An O atom (bonded to 2 Ga and 1 Zn; 2.91 Å from the defect) at an O vacancy holding one H (charge -1; as H on metal; the missing O was bonded to 3 Ga; nearest metals Ga at 1.8 Å, Ga at 2.2 Å, Ga at 2.4 Å, Ga at 2.8 Å and Zn at 3.2 Å) in non-crystalline In–Ga–Zn oxide with [In]:[Ga]:[Zn] = 1:4:1 was studied in r²SCAN (remark: such values missed their lab check; a learned potential made the glass; it may ionize in a larger cell; metals trap two of the electrons, and in HSE06 such forms are almost never as stable as charge +1), where its ¹⁷O QCC (C_Q) equals 4.35 MHz and its EFG asymmetry parameter η equals 0.56.
An O atom (of a hydroxyl; neighbours Zn at 2.07 Å (which has 4 O), In at 2.19 Å (6 O), In at 2.29 Å (6 O); H at 0.987 Å; 0.99 Å from the defect) at interstitial H (charge -1; as a hydroxyl; nearest metals Zn at 2.4 Å, Zn at 2.4 Å, In at 2.7 Å, In at 2.7 Å and Ga at 2.7 Å) in amorphous In-Ga-Zn oxide (In:Ga:Zn = 5:1:3) was studied in HSE06 on r2SCAN geometries (remark: such values missed their lab check; a learned potential made the glass; it may ionize in a larger cell; metals trap two of the electrons, and in HSE06 such forms are almost never as stable as charge +1), where its ¹⁷O QCC (C_Q) equals -4.76 MHz and its EFG asymmetry parameter η equals 0.57.
An O atom (bonded to 2 Ga and 1 Zn; 2.63 Å from the defect) at interstitial H (charge +1; as a hydroxyl; nearest metals Ga at 2.3 Å, Ga at 2.4 Å, Ga at 2.6 Å, Zn at 2.7 Å and In at 2.7 Å) in non-crystalline In–Ga–Zn oxide with [In]:[Ga]:[Zn] = 2:2:1 was studied in LAK on r2SCAN geometries (remark: such values missed their lab check; a learned potential made the glass), where its ¹⁷O QCC (C_Q) equals 4.66 MHz.
An O atom (bonded to 2 In and 2 Zn; 3.86 Å from the defect) at interstitial H (charge +1; as a hydroxyl; nearest metals Zn at 2.3 Å, Ga at 2.4 Å, Zn at 2.4 Å, In at 2.6 Å and Zn at 2.7 Å) in amorphous InGaZnO4 (cooled at 3 K/ps) was studied in r²SCAN (remark: such values missed their lab check; a learned potential made the glass), where its ¹⁷O QCC (C_Q) equals -4.30 MHz and its EFG asymmetry parameter η equals 0.58.
An O atom (bonded to 2 In and 1 Zn; 2.68 Å from the defect) at interstitial H (charge +1; as a hydroxyl; nearest metals Zn at 2.2 Å, Zn at 2.5 Å, Zn at 2.5 Å, In at 2.7 Å and Zn at 3.1 Å) in amorphous In-Ga-Zn oxide (In:Ga:Zn = 1:1:2) was studied in HSE06 on r2SCAN geometries (remark: such values missed their lab check; a learned potential made the glass), where its ¹⁷O QCC (C_Q) equals 5.09 MHz.
Within r²SCAN, an O atom (bonded to 3 In; 3.04 Å from the defect) at an O vacancy holding one H (charge -1; as H on metal; the missing O was bonded to 4 In; nearest metals In at 1.7 Å, In at 1.9 Å, In at 2.2 Å, In at 3.1 Å and In at 3.7 Å) in non-crystalline In–Ga–Zn oxide with [In]:[Ga]:[Zn] = 10:1:1 (remark: such values missed their lab check; a learned potential made the glass; it may ionize in a larger cell; metals trap two of the electrons, and in HSE06 such forms are almost never as stable as charge +1) is found to have a ¹⁷O QCC (C_Q) of -4.16 MHz and an EFG asymmetry parameter η of 0.86.
Within r²SCAN, an O atom (bonded to 4 In at 2.08 to 2.21 Å) in amorphous-phase In2O3 (quenched, defect-free, sample ID 2) (remark: such values missed their lab check; a learned potential made the glass) is found to have a ¹⁷O QCC (C_Q) of 2.94 MHz and an EFG asymmetry parameter η of 0.36.
Within LAK on r2SCAN geometries, an O atom (bonded to 3 In and 1 Zn; to 3 In without the defect; 2.54 Å from the defect) at an O vacancy holding one H (charge +1; as H on metal; the missing O was bonded to 1 In, 1 Ga and 1 Zn; nearest metals Ga at 2.0 Å, Zn at 2.0 Å, In at 2.2 Å, In at 3.2 Å and In at 3.3 Å) in amorphous In-Ga-Zn oxide (In:Ga:Zn = 4:2:3) (remark: such values missed their lab check; a learned potential made the glass; includes a lasting rearrangement of the glass) is found to have a ¹⁷O QCC (C_Q) of -1.92 MHz.
Within r²SCAN, an O atom (bonded to 3 In and 1 Ga; 3.31 Å from the defect) at interstitial H (charge -1; as a hydroxyl; nearest metals In at 2.7 Å, In at 2.7 Å, In at 2.9 Å, In at 3.0 Å and Ga at 3.0 Å) in non-crystalline In–Ga–Zn oxide with [In]:[Ga]:[Zn] = 3:1:1 (remark: such values missed their lab check; a learned potential made the glass; metals trap two of the electrons, and in HSE06 such forms are almost never as stable as charge +1) is found to have a ¹⁷O QCC (C_Q) of -1.40 MHz and an EFG asymmetry parameter η of 0.62.
An O atom (bonded to 1 Ga and 3 Zn; 2.95 Å from the defect) at an O vacancy (charge 0; the missing O was bonded to 1 In and 3 Zn; nearest metals Zn at 1.5 Å, Zn at 1.7 Å, In at 1.9 Å, Zn at 2.5 Å and Zn at 3.6 Å) in non-crystalline In–Ga–Zn oxide with [In]:[Ga]:[Zn] = 1:1:4 was studied in LAK on r2SCAN geometries (remark: such values missed their lab check; a learned potential made the glass), where its ¹⁷O QCC (C_Q) equals -2.91 MHz.
An O atom (bonded to 2 In and 1 Ga at 1.83 to 2.17 Å) in amorphous In-Ga oxide (In:Ga = 3:1) (defect-free, quenched sample 1) was studied in r²SCAN (remark: such values missed their lab check; a learned potential made the glass), where its ¹⁷O QCC (C_Q) equals 5.03 MHz and its EFG asymmetry parameter η equals 0.60.
An O atom (bonded to 4 Zn at 1.92 to 2.10 Å) in amorphous InZnO_x (In/Zn = 1/5) (quenched, defect-free, sample ID 2) was studied in r2SCAN with semicore states (remark: such values missed their lab check; a learned potential made the glass), where its ¹⁷O QCC (C_Q) equals 0.84 MHz.
An O atom (neighbours Ga at 1.85 Å (which has 4 O), Zn at 1.91 Å (4 O), Zn at 1.98 Å (3 O); 2.44 Å from the defect) at an O vacancy (charge 0; the missing O was bonded to 1 Ga and 3 Zn; nearest metals Zn at 1.3 Å, Zn at 1.6 Å, Zn at 1.8 Å, Ga at 2.3 Å and Zn at 3.3 Å) in amorphous GaZnO_x (Ga/Zn = 1/5) was studied in HSE06 on r2SCAN geometries (remark: such values missed their lab check; a learned potential made the glass), where its ¹⁷O QCC (C_Q) equals 3.79 MHz and its EFG asymmetry parameter η equals 0.28.
Within LAK on r2SCAN geometries, an O atom (bonded to 3 In; 3.12 Å from the defect) at an O vacancy holding one H (charge +1; as H on metal; the missing O was bonded to 3 In and 1 Zn; nearest metals Zn at 2.0 Å, In at 2.2 Å, In at 2.5 Å, In at 2.5 Å and In at 3.6 Å) in amorphous In-Ga-Zn oxide (In:Ga:Zn = 3:1:2) (remark: such values missed their lab check; a learned potential made the glass) is found to have a ¹⁷O QCC (C_Q) of 5.03 MHz.
Within r²SCAN, an O atom (bonded to 2 In and 2 Zn; 3.54 Å from the defect) at an O vacancy holding one H (charge +1; as H on metal; the missing O was bonded to 1 In and 3 Zn; nearest metals Zn at 1.9 Å, Zn at 1.9 Å, Zn at 2.5 Å, In at 2.7 Å and In at 3.3 Å) in amorphous InZnO_x (In/Zn = 1/3) (remark: such values missed their lab check; a learned potential made the glass; the structure isn't a minimum in HSE06) is found to have a ¹⁷O QCC (C_Q) of -1.00 MHz and an EFG asymmetry parameter η of 0.65.
An O atom (bonded to 1 In and 2 Ga; 3.15 Å from the defect) at an O vacancy holding two H (charge 0; as two H on metals; the missing O was bonded to 1 In and 2 Ga; nearest metals Ga at 1.9 Å, In at 2.4 Å, In at 3.1 Å, Ga at 3.3 Å and Ga at 3.4 Å) in amorphous InGaO_x (In/Ga = 1/2) was studied in r²SCAN (remark: such values missed their lab check; a learned potential made the glass; includes a lasting rearrangement of the glass), where its ¹⁷O QCC (C_Q) equals -4.49 MHz and its EFG asymmetry parameter η equals 0.64.
An O atom (bonded to 3 In and 1 Zn; 3.84 Å from the defect) at an O vacancy (charge +2; the missing O was bonded to 4 In; nearest metals In at 1.7 Å, In at 2.1 Å, In at 2.3 Å, In at 2.5 Å and Zn at 3.2 Å) in non-crystalline In–Ga–Zn oxide with [In]:[Ga]:[Zn] = 5:1:6 was studied in HSE06 on r2SCAN geometries (remark: such values missed their lab check; a learned potential made the glass; includes a lasting rearrangement of the glass), where its ¹⁷O QCC (C_Q) equals 2.54 MHz.
An O atom (bonded to 3 Ga; 1.87 Å from the defect) at interstitial H (charge +1; as a hydroxyl; nearest metals Ga at 2.4 Å, Ga at 2.4 Å, Ga at 2.7 Å, Ga at 2.8 Å and Ga at 3.2 Å) in amorphous In-Ga-Zn oxide (In:Ga:Zn = 1:2:1) was studied in HSE06 on r2SCAN geometries (remark: such values missed their lab check; a learned potential made the glass; includes a lasting rearrangement of the glass; the sign means little, as η is near 1), where its ¹⁷O QCC (C_Q) equals -4.84 MHz.
Within LAK on r2SCAN geometries, an O atom (bonded to 2 Ga and 2 Zn; to 2 Ga and 1 Zn without the defect; 3.62 Å from the defect) at interstitial H (charge -1; as H on metal; nearest metals Ga at 1.7 Å, Zn at 1.8 Å, Ga at 2.2 Å, Ga at 2.6 Å and In at 3.5 Å) in non-crystalline In–Ga–Zn oxide with [In]:[Ga]:[Zn] = 1:3:6 (remark: such values missed their lab check; a learned potential made the glass; usually not the lowest form at this charge) is found to have a ¹⁷O QCC (C_Q) of -4.07 MHz.
An O atom (bonded to 2 In, 1 Ga and 1 Zn; 3.24 Å from the defect) at an O vacancy holding one H (charge +1; as H on metal; the missing O was bonded to 2 In, 1 Ga and 1 Zn; nearest metals Ga at 1.7 Å, In at 2.1 Å, In at 2.6 Å, Zn at 2.6 Å and Ga at 3.7 Å) in amorphous In-Ga-Zn oxide (In:Ga:Zn = 1:3:2) was studied in r²SCAN (remark: such values missed their lab check; a learned potential made the glass), where its ¹⁷O QCC (C_Q) equals -2.91 MHz and its EFG asymmetry parameter η equals 0.20.
An O atom (bonded to 3 Ga; 2.84 Å from the defect) at interstitial H (charge -1; as H on metal; nearest metals Ga at 1.6 Å, Ga at 2.4 Å, Ga at 2.6 Å, Ga at 2.9 Å and Ga at 2.9 Å) in amorphous Ga2O3 was studied in r²SCAN (remark: such values missed their lab check; a learned potential made the glass; the structure isn't a minimum in HSE06; usually not the lowest form at this charge), where its ¹⁷O QCC (C_Q) equals -4.85 MHz and its EFG asymmetry parameter η equals 0.86.
An O atom (neighbours Ga at 1.81 Å (which has 4 O), In at 2.13 Å (6 O), In at 2.18 Å (4 O); 2.62 Å from the defect) at an O vacancy holding one H (charge +1; as H on metal; the missing O was bonded to 3 In and 1 Ga; nearest metals In at 2.1 Å, Ga at 2.2 Å, In at 2.3 Å, In at 2.7 Å and Zn at 3.0 Å) in non-crystalline In–Ga–Zn oxide with [In]:[Ga]:[Zn] = 4:1:1 was studied in HSE06 on r2SCAN geometries (remark: such values missed their lab check; a learned potential made the glass), where its ¹⁷O QCC (C_Q) equals 5.65 MHz and its EFG asymmetry parameter η equals 0.27.
Within LAK on r2SCAN geometries, an O atom (bonded to 2 In and 1 Ga; 2.86 Å from the defect) at an O vacancy holding one H (charge -1; as H on metal; the missing O was bonded to 3 In; nearest metals In at 1.6 Å, In at 2.1 Å, Ga at 3.1 Å, In at 3.5 Å and In at 3.6 Å) in amorphous InGaO_x (In/Ga = 1/1) (remark: such values missed their lab check; a learned potential made the glass; it may ionize in a larger cell; metals trap two of the electrons, and in HSE06 such forms are almost never as stable as charge +1) is found to have a ¹⁷O QCC (C_Q) of 4.62 MHz.
Within r²SCAN, an O atom (bonded to 2 In and 2 Zn; 2.76 Å from the defect) at an O vacancy (charge +2; the missing O was bonded to 3 In and 1 Zn; nearest metals In at 2.1 Å, Zn at 2.5 Å, In at 2.6 Å, In at 2.6 Å and In at 3.5 Å) in amorphous InZnO_x (In/Zn = 1/1) (remark: such values missed their lab check; a learned potential made the glass; includes a lasting rearrangement of the glass) is found to have a ¹⁷O QCC (C_Q) of 2.68 MHz and an EFG asymmetry parameter η of 0.69.
An O atom (neighbours Ga at 1.89 Å (which has 5 O), Ga at 1.92 Å (5 O), In at 2.13 Å (5 O); 2.59 Å from the defect) at an O vacancy holding one H (charge +1; as H on metal; the missing O was bonded to 3 In and 1 Ga; nearest metals Ga at 2.1 Å, In at 2.2 Å, In at 2.3 Å, In at 2.6 Å and Zn at 3.6 Å) in non-crystalline In–Ga–Zn oxide with [In]:[Ga]:[Zn] = 3:2:1 was studied in LAK on r2SCAN geometries (remark: such values missed their lab check; a learned potential made the glass; the sign means little, as η is near 1), where its ¹⁷O QCC (C_Q) equals -4.56 MHz and its EFG asymmetry parameter η equals 0.90.
An O atom (bonded to 3 Ga at 1.85 to 1.93 Å) in non-crystalline In–Ga–Zn oxide with [In]:[Ga]:[Zn] = 2:3:1 (quenched, defect-free, sample ID 2) was studied in r2SCAN with semicore states (remark: such values missed their lab check; a learned potential made the glass), where its ¹⁷O QCC (C_Q) equals 4.78 MHz.
An O atom (bonded to 2 Ga and 1 Zn at 1.88 to 1.99 Å) in non-crystalline In–Ga–Zn oxide with [In]:[Ga]:[Zn] = 2:1:2 (quenched, defect-free, sample ID 1) was studied in r2SCAN with semicore states (remark: such values missed their lab check; a learned potential made the glass), where its ¹⁷O QCC (C_Q) equals 4.53 MHz.
An O atom (bonded to 2 Ga and 1 Zn; 3.85 Å from the defect) at an O vacancy holding two H (charge 0; as two H on metals; the missing O was bonded to 3 Ga; nearest metals Ga at 1.9 Å, Ga at 2.0 Å, Ga at 2.4 Å, Ga at 3.3 Å and Ga at 3.4 Å) in amorphous GaZnO_x (Ga/Zn = 2/1) was studied in LAK on r2SCAN geometries (remark: such values missed their lab check; a learned potential made the glass), where its ¹⁷O QCC (C_Q) equals 4.09 MHz.
Within r²SCAN, an O atom (bonded to 3 Ga; 2.50 Å from the defect) at interstitial H (charge -1; as a hydroxyl; nearest metals Ga at 2.3 Å, Ga at 2.5 Å, Ga at 2.6 Å, Zn at 3.1 Å and Zn at 3.1 Å) in amorphous GaZnO_x (Ga/Zn = 1/2) (remark: such values missed their lab check; a learned potential made the glass; metals trap two of the electrons, and in HSE06 such forms are almost never as stable as charge +1) is found to have a ¹⁷O QCC (C_Q) of 5.65 MHz and an EFG asymmetry parameter η of 0.24.
An O atom (bonded to 2 In and 1 Ga; 3.71 Å from the defect) at interstitial H (charge +1; as a hydroxyl; nearest metals Ga at 2.4 Å, In at 2.7 Å, Ga at 2.8 Å, Ga at 3.0 Å and In at 3.2 Å) in amorphous InGaO_x (In/Ga = 2/1) was studied in r²SCAN (remark: such values missed their lab check; a learned potential made the glass), where its ¹⁷O QCC (C_Q) equals 5.12 MHz and its EFG asymmetry parameter η equals 0.32.